Calculated properties

rev-vdW-DF2 predicts that the reaction Pt(acac)2(g) + 2 AlH3(N(CH3)3)(g) → Pt(s) + 2 AlH2(acac)(g) + 2 N(CH3)3(g) + H2(g) (acac: acetylacetonate) (remark: this method missed its lab check, putting depositions too far uphill) has a ΔE_elec of reaction of -3.75 eV, a ΔG at 200 °C with each gas at 1 bar of -5.30 eV, a ΔG at 300 °C with each gas at 1 bar of -5.59 eV and a ΔG at 400 °C with each gas at 1 bar of -5.88 eV. r2SCAN+rVV10//rev-vdW-DF2 predicts that the reaction Ru(hfac)2(CO)2(g) + CH3CH(CH3)OH(g) → Ru(s) + 2 Hhfac(g) + CH3C(CH3)O(g) + 2 CO(g) (Hhfac: hexafluoroacetylacetone (enol), hfac: hexafluoroacetylacetonate) (remark: this method missed its lab check, putting depositions too far uphill) has a ΔE_elec of reaction of 3.10 eV, a ΔG at 200 °C with each gas at 1 bar of 0.29 eV, a ΔG at 300 °C with each gas at 1 bar of -0.24 eV and a ΔG at 400 °C with each gas at 1 bar of -0.76 eV.